First-principles data

* Mg6SSe2Te3 in Pm, +2.4% biaxial strain in the (100) plane, other dimensions held: PBE0 computed VBM–CBM gap 3.37 eV